{"compound": "Sr4Al2Ge2AsP", "space_group": "Pm", "method": "r2SCAN", "V/N [Å³ per atom]": 29.3}
{"compound": "Hg5ZnS3Se3", "space_group": "P3m1", "method": "N12", "V/N [Å³ per atom]": 26.5}
{"compound": "RhMn3Ag2", "space_group": "Amm2", "method": "r2SCAN", "remark": "not the ground state", "V/N [Å³ per atom]": 15.8}
{"compound": "Sr4Pd8Bi3Sb", "space_group": "Fmm2", "method": "r2SCAN", "V/N [Å³ per atom]": 24.4}
{"compound": "Ti4N3", "space_group": "I4/mmm", "system": "under 5 GPa pressure", "method": "PBEsol", "V/N [Å³ per atom]": 10.4}
{"compound": "La2InSi2", "space_group": "C2/m", "method": "PBEsol", "V/N [Å³ per atom]": 24.8}
{"compound": "SnGe4C7", "space_group": "P3m1", "method": "PBEsol", "V/N [Å³ per atom]": 11.3}
{"compound": "Al3Se2S", "space_group": "C2/c", "method": "PBEsol", "V/N [Å³ per atom]": 18.8}
{"compound": "Ru3Pt2Ni", "space_group": "P3m1", "method": "SevenNet-l3i5 (machine-learned potential)", "V/N [Å³ per atom]": 14.2}
{"compound": "Ti3WSe3Te5", "space_group": "P3m1", "method": "rev-vdW-DF2", "V/N [Å³ per atom]": 24.9}
{"compound": "Cu5Al4", "space_group": "I4/mmm", "method": "r2SCAN", "V/N [Å³ per atom]": 12.9}
{"compound": "Mn3Co4Sn", "space_group": "P4/mmm", "method": "SevenNet-l3i5 (machine-learned potential)", "V/N [Å³ per atom]": 13.0}